Simulation summary

Within r²SCAN on r²SCAN+rVV10 geometries, an N atom (in N2, which has no bond to the surface; bonded to N; one of 2 alike) of reacted N2O (split into N2 (with no bond to the surface) and O (on Si)) on Si(100)-(2×1), with one H on each dimer atom (coverage 0.85 per nm²) (remark: other products may be lower) is found to have a ground-state partial charge on N from Bader analysis of -0.18 e. Within r2SCAN meta-GGA, the C$_{\mathrm{B}}$-Vac$_{\mathrm{B}}$ associate in BN (F-43m) (in the q = -2 charge state) is found to have a Bader partial charge q on one nitrogen atom lying 0.9 Å from the defect center of -1.74 e, a N Bader charge (mean of 2 atoms, 2.0 Å from defect centre) of -1.78 e, a N Bader charge (mean of 2 atoms, 2.1 Å from defect centre) of -2.20 e, a B Bader charge (mean of 2 atoms, 2.1 Å from defect centre) of 2.20 e, a B Bader charge (mean of 2 atoms, 2.2 Å from defect centre) of 2.20 e and a Bader partial charge q on one nitrogen atom lying 2.7 Å from the defect center of -1.81 e. An N atom (in C3H9AlNO; bonded to 2 H and Al) of the adsorbed product of the step N-AlMe(OiPr)* + NH3 → N-Al(NH2)(OiPr)* + CH4 (earlier: AlMe2(OiPr) monomer binds at N-H and loses Me as CH4) on β-Si3N4(0001) with 6.0 NH2 and 6.0 NH per nm² (coverage 0.67 per nm²) was studied in r²SCAN on r²SCAN+rVV10 geometries (remark: the product may have lower forms), where its ground-state partial charge on N from Bader analysis equals -1.58 e, its final-state Bader charge of N, including the core-hole charge equals -1.36 e and its core-hole-induced increase in the adsorbate's Bader electron count (overestimates CT) equals 0.15. An N atom (in C9H24HfN3; bonded to 2 C and Hf, and to Hf of the surface; one of 2 alike) of the adsorbed product of the step Hf(NEtMe)4 → Hf(NEtMe)3* + NEtMe* on pristine monoclinic HfO$_{2}$(-111) (areal coverage of 0.76 per square nanometer) was studied in r²SCAN on r²SCAN+rVV10 geometries (remark: the product may have lower forms), where its ground-state partial charge on N from Bader analysis equals -1.32 e, its final-state Bader charge of N, including the core-hole charge equals -1.22 e, its core-hole-induced increase in the adsorbate's Bader electron count (overestimates CT) equals 0.23 and its range (max − min) of N 1s shifts over like atoms in the initial-state approximation equals 0.27 eV. Within r²SCAN on r²SCAN+rVV10 geometries, an N atom (bonded to 3 C and Al) of intact adsorbed AlH3(NMe3) on bare RuAl(110) surface (areal coverage of 1.00 per square nanometer) (remark: partly dissociated, with a bond stretched by over 18%) is found to have a ground-state partial charge on N from Bader analysis of -1.27 e. An N atom (in C6H18N3Ti; bonded to 2 C and Ti) of the adsorbed product of the step Ti(NMe2)4 → Ti(NMe2)3* + NMe2* on adsorbate-free Mo(110) (areal coverage of 0.89 per square nanometer) was studied in r²SCAN on r²SCAN+rVV10 geometries (remark: the product may have lower forms; the hole is probably overscreened in this small cell), where its final-state Bader charge of N, including the core-hole charge equals -1.18 e and its core-hole-induced increase in the adsorbate's Bader electron count (overestimates CT) equals 0.75. The Vac$_{\mathrm{Al}}$-H$_{\mathrm{i}}$ associate in AlN (in the q = -2 charge state) was studied in r2SCAN meta-GGA, where its Bader partial charge q on one nitrogen atom lying 1.5 Å from the defect center equals -2.10 e, its N Bader charge (mean of 2 atoms, 2.3 Å from defect centre) equals -2.33 e, its Bader partial charge q on one nitrogen atom lying 2.4 Å from the defect center equals -2.34 e, its Al Bader charge (mean of 3 atoms, 2.7 Å from defect centre) equals 2.40 e, its Bader partial charge q on one nitrogen atom lying 3.0 Å from the defect center equals -2.40 e and its Bader partial charge q on one aluminum atom lying 3.0 Å from the defect center equals 2.40 e. An N atom (in C6H18HfN3; bonded to 2 C and Hf; N-C 1.45 Å, N-Hf 2.04 Å) of the adsorbed product of the step Hf(NMe2)4 → Hf(NMe2)3* + NMe2* on bare rutile TiO2(110) (coverage 0.87 per nm²) was studied in r²SCAN on r²SCAN+rVV10 geometries (remark: the product may have lower forms), where its ground-state partial charge on N from Bader analysis equals -1.29 e, its final-state Bader charge of N, including the core-hole charge equals -1.20 e and its core-hole-induced increase in the adsorbate's Bader electron count (overestimates CT) equals 0.26. An N atom (bonded to 6 Ti at 2.03 to 2.14 Å; 1.1 Å into the electrode from the electrode's outer plane) in a stack of amorphous HfO$_{2}$ layer between (111)-oriented TiN electrodes with an additional 5.2 oxygen atoms per square nanometre was studied in r2SCAN meta-GGA (remark: one small model of the interface; the stack has a lower, rebuilt form), where its Bader partial charge q of nitrogen (ground state) equals -1.89 e. Within r²SCAN on r²SCAN+rVV10 geometries, an N atom (bonded to 2 C and Hf, and to Ir of the surface; one of 3 alike) of intact adsorbed HfCp(NMe2)3 on adsorbate-free Ir(111) (areal coverage of 0.98 per square nanometer) is found to have a ground-state partial charge on N from Bader analysis of -1.18 e, a final-state Bader charge of N, including the core-hole charge of -1.17 e and a core-hole-induced increase in the adsorbate's Bader electron count (overestimates CT) of 0.68. A surface N atom (bonded to 2 H and Ga; accepting 2 H bonds from N, donating an H bond to N; level with the surface's top heavy atom; one of 6 alike) of GaN(10-10) surface with every topmost Ga capped by one NH$_{2}$ and every topmost N by one H was studied in r²SCAN on r²SCAN+rVV10 geometries, where its ground-state partial charge on N from Bader analysis equals -1.39 e and its final-state Bader charge of N, including the core-hole charge equals -1.27 e. An N atom (in C6H20InN3; bonded to H, 2 C and In; donating an H bond to O; one of 2 alike) of reacted In(NMe2)3 (turned into C6H20InN3 (with H2 from the slab, on O)) on α-cristobalite SiO2(101) with 4.9 single silanols per nm² (coverage 0.61 per nm²) was studied in r²SCAN on r²SCAN+rVV10 geometries (remark: other products may be lower), where its ground-state partial charge on N from Bader analysis equals -1.18 e, its final-state Bader charge of N, including the core-hole charge equals -1.21 e, its core-hole-induced increase in the adsorbate's Bader electron count (overestimates CT) equals 0.13 and its range (max − min) of N 1s shifts over like atoms in the initial-state approximation equals 0.09 eV.